Crystal, Symmetry, Case, Functional, Electron affinity [eV]
SrHfSbBi, R3m, "(11-20)-oriented surface, 8.5 Å film", optB88-vdW, 3.81
Ga2AlSb3, Imm2, "(010)-oriented surface, 19.5 Å film", RPBE, 3.73
InGa2P2As, Cm, "(010) surface, 6.0 Å film", HSE06@PBE, 4.52
Ga3Al2As5, Imm2, "(100)-oriented surface, 8.1 Å film", PBE0@PBE, 3.45